Ge3Sn3N8 (space group P-6); DFT (r2SCAN); electron effective mass 0.18 m₀
InGaSe2 (space group Cm, #8), 2D form, 2L; HSE06@PBE (remark: doubtful); E_vac − E_CBM 4.00 eV